Crystal, Symmetry, System, Theory, Remark, Result
α-Al2O3, "R-3c, no. 167", "defect pair of a substitutional hafnium impurity at the aluminum site and a substitutional lanthanum impurity at the aluminum site, charge +2, spin 1/2, about C1 symmetry, nucleus: O with 4 Al at 1.85 to 1.97 Å, 2.58 Å from the atom with the most spin", DFT-HSE06, -, ¹⁷O isotropic hyperfine coupling constant -3.46 MHz; A_dip(¹⁷O) (A∥ = A_iso + 2A_dip) -4.78 MHz; oxygen-17 quadrupole coupling constant (QCC) 2.14 MHz; quadrupolar asymmetry parameter ηQ 0.54; net spin within the atom's Voronoi cell 0.025 electrons; site-projected net spin of s character (PAW sphere) 0.001 electrons
monoclinic HfO2, "P2_1/c, no. 14", "defect pair of a substitutional indium impurity at the hafnium site and a substitutional niobium impurity at the hafnium site, charge +1, spin 1/2, about C1 symmetry, nucleus: O with 3 Hf at 2.04 to 2.15 Å, 2.73 Å from the atom with the most spin", DFT-HSE06, -, ¹⁷O isotropic hyperfine coupling constant -9.85 MHz; A_dip(¹⁷O) (A∥ = A_iso + 2A_dip) -10.2 MHz; oxygen-17 quadrupole coupling constant (QCC) -1.37 MHz; quadrupolar asymmetry parameter ηQ 0.48; net spin within the atom's Voronoi cell 0.058 electrons; site-projected net spin of s character (PAW sphere) 0.002 electrons
monoclinic ZrO2, -, "defect pair of a substitutional strontium impurity at the zirconium site and a substitutional tantalum impurity at the zirconium site, charge -2, spin 1/2, about C1 symmetry, nucleus: O with 1 Zr at 1.99 Å, 1 Ta at 2.00 Å and 1 Sr at 2.44 Å, 2.0 Å from the atom with the most spin", DFT-HSE06, -, ¹⁷O isotropic hyperfine coupling constant 6.45 MHz; A_dip(¹⁷O) (A∥ = A_iso + 2A_dip) -2.23 MHz; net spin within the atom's Voronoi cell 0.033 electrons; site-projected net spin of s character (PAW sphere) -0.001 electrons; PAW-sphere p spin population of the atom -0.005 electrons
tetragonal HfSiO4, "I4_1/amd, no. 141", "substitutional copper impurity at the hafnium site, charge -2, spin 1/2, about C2v symmetry, nucleus: O with 1 Si at 1.61 Å, 1 Cu at 2.11 Å and 1 Hf at 2.17 Å, 2.11 Å from the atom with the most spin, mean of 2 alike", r2SCAN on HSE06 geometries, in a test radical the isotropic part was over 25% off the all-electron value, ¹⁷O isotropic hyperfine coupling constant -36.5 MHz; A_dip(¹⁷O) (A∥ = A_iso + 2A_dip) -6.83 MHz
HfZrO4, Pc, "N on O's site next to Ti on Hf's site, polar orthorhombic phase, Hf and Zr in alternate (001) planes, charge 0, spin 1/2, on the O site with 2 Hf and 1 Zr at a mean 2.11 Å, about C1 symmetry, nucleus: O with 2 Zr at 2.03 to 2.15 Å and 1 Hf at 2.14 Å, 2.88 Å from the atom with the most spin", r2SCAN on HSE06 geometries, this charge is never the stable one; in a test radical the isotropic part was over 25% off the all-electron value, ¹⁷O isotropic hyperfine coupling constant -7.58 MHz; A_dip(¹⁷O) (A∥ = A_iso + 2A_dip) -3.29 MHz
rutile GeO2, "P4_2/mnm, no. 136", "substitutional chromium impurity at the germanium site, charge +1, spin 1/2, about D2h symmetry, nucleus: O with 1 Cr at 1.88 Å and 2 Ge at 1.91 Å, 1.88 Å from the atom with the most spin, mean of 2 alike", DD-PBE0 on HSE06 geometries, -, ¹⁷O isotropic hyperfine coupling constant 2.91 MHz; A_dip(¹⁷O) (A∥ = A_iso + 2A_dip) -2.21 MHz; oxygen-17 quadrupole coupling constant (QCC) 5.93 MHz; net spin within the atom's Voronoi cell -0.028 electrons
monoclinic Ga2O3, -, "defect pair of a substitutional titanium impurity at the gallium site and a substitutional zinc impurity at the gallium site, charge +1, spin 1/2, on the Ga site with 4 O at a mean 1.84 Å and the Ga site with 6 O at a mean 2.00 Å, about C1 symmetry, nucleus: O with 3 Ga at 1.87 to 2.01 Å, 2.43 Å from the atom with the most spin", r2SCAN on HSE06 geometries, in a test radical the isotropic part was over 25% off the all-electron value, ¹⁷O isotropic hyperfine coupling constant -53.8 MHz; A_dip(¹⁷O) (A∥ = A_iso + 2A_dip) -40.1 MHz
cubic MgO, "Fm-3m, no. 225", "defect pair of a substitutional gallium impurity at the magnesium site and a magnesium-site vacancy, charge +1, spin 1, about C2v symmetry, nucleus: O with 5 Mg at 2.14 to 2.23 Å, with the most spin, mean of 2 alike", PBEsol on HSE06 geometries, -, ¹⁷O isotropic hyperfine coupling constant -11.7 MHz; A_dip(¹⁷O) (A∥ = A_iso + 2A_dip) -35.3 MHz; oxygen-17 quadrupole coupling constant (QCC) -8.22 MHz; net spin within the atom's Voronoi cell 0.484 electrons
zincite (ZnO), -, "substitutional osmium impurity at the zinc site, charge +3, spin 1/2, about Cs symmetry, nucleus: O with 1 Os at 1.79 Å and 2 Zn at 2.16 Å, 1.79 Å from the atom with the most spin", DFT-HSE06, -, ¹⁷O isotropic hyperfine coupling constant -11.5 MHz; A_dip(¹⁷O) (A∥ = A_iso + 2A_dip) -24.8 MHz; oxygen-17 quadrupole coupling constant (QCC) 4.27 MHz; quadrupolar asymmetry parameter ηQ 0.73; net spin within the atom's Voronoi cell 0.138 electrons; site-projected net spin of s character (PAW sphere) 0.002 electrons